We ran LDA+U on MoS3 in Pnma and found that its calculated band gap is 0.8 eV. We ran r2SCAN on SrAg2Se2 in P-3m1 and found that its calculated band gap is 1.0 eV. When tin monoselenide in P6₃mc is calculated with HSE06, the calculated band gap is 0.3 eV. Experimentally, SnSe (orthorhombic distorted rocksalt) has a band gap of 0.9 eV. When Au₂TiF₆ in P3̄1m is calculated with MS2, the calculated band gap is 0.6 eV. When SrMg4Sc in F-43m (+2.4% uniaxial strain along [110], other dimensions held) is calculated with HSE06, the calculated band gap is 0.0 eV. We ran AM05 on Ta₂W₃Mn in R3̄m (on the lattice of Ta2V3Mn) and found that its calculated band gap is 0.0 eV. When Cs5CuO2Te in P4/mmm (at 1.5 GPa) is calculated with LDA+U, the calculated band gap is 0.9 eV. When YNiSiN in P4/nmm (on the lattice of LaNiSiN) is calculated with HSE06, the calculated band gap is 0.0 eV. We ran HSE12 on PtNiCuAl₃ in P4mm and found that its calculated band gap is 0.0 eV. We ran HSE06 on Be₃CdSe₂Te₂ in C2 and found that its calculated band gap is 3.0 eV. When Zn₂STe in P3m1 is calculated with PBE0-1/3, the calculated band gap is 2.5 eV. Experimentally, ZnS0.5Te0.5 (alloy) has a band gap of 2.36 eV. We ran HSE06 on ZrTeH2 in R3m and found that its calculated band gap is 0.7 eV. When B₄NAs₂Sb in I4̄2m (at 0.5 GPa) is calculated with N12-SX, the calculated band gap is 1.8 eV. When NaAlAsH in P63mc (+1% uniaxial strain along [11-20]) is calculated with evGW@r²SCAN, the calculated band gap is 3.4 eV. When SrNiAuCd in R3m (+4.5% biaxial strain in the (11-20) plane) is calculated with HISS, the calculated band gap is 0.0 eV. We ran HSE06 on Cd₂Zn₃Se₂Te₃ in R3m and found that its calculated band gap is 1.1 eV.